Calculated properties

Al2NiTa (I-4m2, no. 119), +3% strain applied along the [110] axis | LDA | atomic volume 14.2 Å^3/atom
SnGe2Si3N8 (C2/m, no. 12) | LDA | atomic volume 9.6 Å^3/atom